Calculated properties

optB88-vdW//rev-vdW-DF2 run on reaction Sc(acac)3* → Sc(CH3C(O)CHC(CH2)O)(acac)2* + H* on Sc/Si-terminated ScSi(010) (axes c < a < b), acac: acetylacetonate (remark: this method puts whole depositions too far uphill) finished: ΔrE for separately adsorbed species = -0.41 eV
r2SCAN+rVV10//rev-vdW-DF2 run on the reaction Ti(N(CH3)2)3(Cp)* + H* → Ti(N(CH3)2)3* + CpH* on N/Ti-terminated TiN(100) (remark: this method puts whole depositions too far uphill) finished: ΔrE for separately adsorbed species = -0.49 eV
RPBE//rev-vdW-DF2 run on step MoF₆* + SiCl₃* → MoF₅* + SiCl₃F* on the Si-terminated (10-11) facet of hexagonal MoSi₂ (remark: this method puts whole depositions too far uphill; the surface itself rearranges) finished: ΔrE for separately adsorbed species = -0.53 eV
r2SCAN+rVV10//rev-vdW-DF2 run on the reaction SiHCl2* → SiCl2* + H* on Ni/Si-terminated NiSi(010) (axes b < a < c) (remark: not checked against measurements) finished: ΔrE for separately adsorbed species = -0.76 eV
optB88-vdW//rev-vdW-DF2 run on *CHC(O)CHCO → *CC(O)CHCO + *H over Rh(100) (remark: not checked against measurements) finished: ΔrE for separately adsorbed species = 0.10 eV
HSE06-D3(BJ)//r2SCAN+rVV10 run on (100)-oriented Si₀.₅Ge₀.₅ with a 2×1 surface whose dimer atoms each carry one H, etch step (*GeH)(*Si)2SiH + Cl2(g) → (*Si)2SiHCl + *GeHCl (Cl2 breaking the Si-Ge dimer bond), reacting Si initially bonded to H (1.49 Å), Si (2.35 Å), Si (2.36 Å) and Ge (2.46 Å), breaking the 2.46 Å bond, cell area 1.22 nm² (remark: not checked against measurements; one random arrangement of the alloy; the molecule's second half may instead land elsewhere or escape) finished: reaction energy from separated reactants to product = -3.23 eV
rev-vdW-DF2 run on *CHC(O)O → *CHCO + *O over Ir(100) (remark: not checked against measurements) finished: ΔrE for separately adsorbed species = 0.08 eV
r2SCAN+rVV10 run on hydroxylated m-ZrO₂(-111) with 2.3 terminal OH, 2.3 bridging OH and 2.3 H₂O per nm², reaction O-H* + TiCl4 → O-TiCl3* + HCl (first ligand exchange), 1.33 nm² supercell (remark: not checked against measurements; other bonds change too) finished: E_rxn (non-interacting reactants to non-interacting products) = -1.36 eV, ΔE (separated reactants → adsorbed products, before desorption) = -1.86 eV, desorption energy of the gaseous byproduct = 0.50 eV
rev-vdW-DF2//r2SCAN+rVV10 run on Ti(0001) bearing 0.8 terrace I per nm², etch step *TiI3 + *I → TiI4(g) (the Ti is an adatom, and takes I from the terrace), 1.19 nm² surface cell (remark: not checked against measurements; its electronic state is in doubt; r2SCAN+rVV10's magnetism here may be an artefact) finished: overall reaction energy to the desorbed products = 6.63 eV, E_rxn to the adsorbed product state = 0.43 eV, desorption energy of the product molecule = 6.21 eV
PBE0-D3(BJ) on r2SCAN+rVV10 geometries run on amorphous-phase TiSi₂O₆, reaction Si-O + NH3 → Si-NH2 + H-O of one molecule with one Si-O bond, one site selected for a low-lying product, d(Si–O) = 1.61 Å, ∠Si–O–Ti = 159°, attacked Si with 4 O neighbors, leaving O with 1 Si and 1 Ti (remark: the same calculation in r2SCAN+rVV10 missed its lab check on reaction energies; a learned potential made the glass; other bonds change too; the search is unsure in glasses with a metal; includes a lasting rearrangement of the glass) finished: ΔEr with respect to the isolated gas molecule and the empty glass host (exothermic if < 0) = -0.81 eV
r2SCAN+rVV10 run on Mg-substituted bare GaN(10-10) (single Mg, nearest same-type top-layer site not bonded to the reaction site), reaction NH3(g) → NH2* + H* (dissociative adsorption; NH2 goes to the Ga atom and H to the N atom) at two bonded surface atoms (bare Ga and bare N), 1.32 nm² surface cell (remark: not checked against measurements) finished: reaction energy relative to the separated reactants = -2.39 eV
rev-vdW-DF2//r2SCAN+rVV10 run on W(110) with 3.5 Br per nm² on its terrace, etch step *WBr4 + *Br → WBr5(g) (the W is an adatom, and takes Br from the terrace), 1.13 nm² cell (remark: not checked against measurements; other bonds change too; the open-shell product is less sure) finished: overall reaction energy to the desorbed products = 6.74 eV, desorption energy of the product molecule = 5.93 eV